Computed values

| formula | symmetry | system | functional | result |
|---|---|---|---|---|
| hexagonal Ni2ThH2 | P6/mmm | - | LDA | density of states within about 0.2 eV of the Fermi level 0.496 states/eV per atom |
| monoclinic Cd5MgS3Te3 | Pm | +3.6% equibiaxial strain in (001) | r2SCANh | calculated band gap 1.55 eV |